Computed values

We ran MACE-MPA-0+D3(BJ) (machine-learned potential) on ordered ScOI0.75Br0.25 [Cm] (remark: doubtful: the cell and its end members may not have kept one structure) and found that its energy of mixing from ScOI and ScOBr in the C2/m structure is -7.702 meV/atom.